First-principles data

Compound  Symmetry  Case  Theory  Remark  E_f [eV]
TaNbC  P3m1  neutral vacancy on the carbon sublattice, 27-atom cell, from the pure elements  PET-OMat-S (machine-learned potential)  -  2.79
SnSi3CGe3  R3m  neutral copper at an interstitial site, 32-atom cell, from the pure elements  vdW-DF-cx  doubtful: it includes the strain energy of another functional's geometry  0.25
CuPt-ordered InGaAs2  R3m  neutral vacancy on the indium sublattice, 28-atom cell, from the pure elements  DFT-LDA  doubtful: it includes the strain energy of another functional's geometry  3.16
Si3C  P-4m2  neutral vacancy on the carbon sublattice, 32-atom cell, Si-rich  BLYP  doubtful: it includes the strain energy of another functional's geometry  2.57
δ-MoN  P63mc  neutral vacancy on the nitrogen sublattice (site 2 of 2), 32-atom cell, Mo-rich  r2SCAN meta-GGA  -  1.26
Ga3AlO6  R3  neutral aluminum on the gallium site (site 1 of 3), 40-atom cell, from the pure elements  DFT (PBE)  -  -2.88
Sr2TlAsI2  P-6m2  neutral arsenic on the thallium site, under +0.75% of biaxial strain in the (0001) plane (on the ordered crystal's own axes), 24-atom cell, from the pure elements  DFT (PBE)  -  2.47
HfTiMo2Si4  C2/m  neutral boron at an interstitial site, 32-atom cell, from the pure elements  PET-MAD-S 1.6 (machine-learned potential)  -  -0.33